When the reaction O-H* + RuCpEt(CO)2 → O-RuEt(CO)2* + CpH (RuCpEt(CO)2 = dicarbonyl(cyclopentadienyl)(ethyl)ruthenium) at a full inhibitor layer of bis(dimethylamino)dimethylsilane (bound by SiMe2(NMe2)2 + H* → SiC4H12N* + C2H7N; 0.7 per nm²) on methylated amorphous SiO2 (a model of SiOCH), with 2.8 Si-CH3 and 1.4 OH per nm² (1.45 nm² cell, gas at 10 Pa) is calculated with transition-state theory on optB88-vdW//r2SCAN+rVV10 (remark: not checked against measurements; one patch of a glass that a learned potential made; the slab may have a lower form; with estimated vibrations), the log10 of the net rate per site in s⁻¹ at 150 °C, for this reaction in the absence of competing ones is -12.6, the log10 of the net rate per site in s⁻¹ at 250 °C, for this reaction in the absence of competing ones is -9.7 and the log10 of the net rate per site in s⁻¹ at 350 °C, for this reaction in the absence of competing ones is -8.0.